Computed values

formula & symmetry & functional & remark & energy of mixing from SrSe2 and CaSe2 in the C2/c structure [meV/atom] \\
\hline
ordered Sr0.5Ca0.5Se2 & C2, No. 5 & PBE0 & doubtful: it includes the strain energy of another functional's geometry & 2.361 \\